Simulation summary

InGaZnO₄ quenched into the amorphous state at 3 K ps⁻¹, In atom (neighbours O at 2.00, 2.01, 2.11, 2.35 and 2.58 Å; nearest metal In at 3.36 Å; 4.61 Å from the defect) at an O vacancy (charge +1; the missing O was bonded to 3 Ga; nearest metals Ga at 1.9 Å, Ga at 1.9 Å, Ga at 2.2 Å, Ga at 2.9 Å and Zn at 3.4 Å); HSE06 on r²SCAN geometries (remark: not checked against measurements; a learned potential made the glass; this method's Ga and In couplings were 30 to 70% too small in two measured radicals; the isotropic part lacks core polarization; this form is never the stable one in HSE06); ¹¹⁵In hyperfine tensor average (A_xx + A_yy + A_zz)/3 -22.1 MHz; principal ¹¹⁵In hyperfine coupling constant of least magnitude -21.3 MHz; principal value of A(¹¹⁵In) with the second-largest magnitude -22.3 MHz; largest-magnitude eigenvalue of the In-115 hyperfine matrix -22.8 MHz